DFT results

compound  space group  method  ΔE_f [eV/atom]
MgZnSn  F-43m  PBE  -0.02